First-principles data

* CaTcO4Br in C2/m: r2SCAN electron mass (at 3° from a) 3.6 m_e, electron mass (along b) 3.6 m_e, electron mass (at 3° from the normal to the ab plane) 31 m_e
* PdRuNi2 in No. 123: r2SCAN resistivity times mean free path along worst axis 11.2 ×10⁻¹⁶ Ω m²